Formula & System & Functional & Remark & Equilibrium trap charge state with the Fermi level at E$_v$ of ZnO [e] & Stable charge state at the CBM of ZnO [e] \\
\hline
O vacancy near the a-Al$_2$O$_3$/ZnO(11$\bar{2}$0) interface & 5.5 Å from the interface 1 plane, in ZnO, coordinated to 4 Zn & TASK & one site in one model; shallow levels aren't counted & 2 & 0.00 \\